DFT results

r²SCAN+rVV10 run on film of Li₂O(111) on Ca₃AsN(110) finished: W_sep = 0.923 J/m², minimum atom–atom distance between film and substrate = 1.91 Å, interface dipole Δ = -0.184 eV
DFT-r2SCAN run on Ta₅C₄N in I4/m, partner: Cu(111) finished: r2SCAN work of adhesion to Cu(111) = 1.82 J/m², r2SCAN wetting ratio with Cu(111) = 0.58, interfacial energy with Cu(111) (r2SCAN) = 1.39 J/m²
r²SCAN+rVV10 run on PrCdGa in P6̄2m finished: W_ad on Cu(111) (r²SCAN+rVV10) = 2.66 J/m², r2SCAN+rVV10 wetting ratio with Cu(111) = 0.71
r²SCAN+rVV10 with HSE06 band edges run on MgO(100)/HfGeO₄(001) heterojunction finished: valence band discontinuity ΔE_v (positive if higher in MgO) = 1.01 eV, conduction band discontinuity ΔE_c (positive if higher in MgO) = 1.46 eV
r²SCAN+rVV10 run on film of NiSi₂(111) on BAs(111)A, coincidence cell 3 (remark: this method failed a lab check: work of separation) finished: W_sep = 2.13 J/m²
DFT-r2SCAN run on Ti2Ni8IrPtAl4 in P4/mmm finished: formation enthalpy = -0.63 eV atom⁻¹
r²SCAN+rVV10 run on Fm-3m CaS(100) on P4/nmm TmOI(001), fit 2 finished: W_sep = 0.237 J/m², minimum atom–atom distance between film and substrate = 3.71 Å, interface dipole Δ = 0.223 eV
r²SCAN+rVV10 with HSE06 band edges run on SrS(100)/ZnCr₂O₄(100) heterojunction finished: valence band discontinuity ΔE_v (positive if higher in SrS) = 1.23 eV, conduction band discontinuity ΔE_c (positive if higher in SrS) = 0.392 eV